DFT results

crystal	system	theory	remark	bond length H-Ge (at the defect, 64-site cell, one k-point) [Å]	bond length S-H (at the defect, 64-site cell, one k-point) [Å]
Ge (germanium)	hydrogen-sulfur pair (H_i–S_Ge), exp. lattice, q = +1, C3v	RPBE	the cell may be too small	1.532	2.142